With r2SCAN on r2SCAN+rVV10 geometries, we obtain for a free-standing α-Al2O3(0001) slab (corundum, R-3c) with 8 cation layers (indexed on a 4.8 × 4.8 × 13.0 Å cell, with 3 H2O taken up on each face per 20 Å² cell) (remark: not checked against measurements) an energy relative to bulk corundum (α phase, R-3c) and isolated H2O at 0 K of -90.4 meV per cation.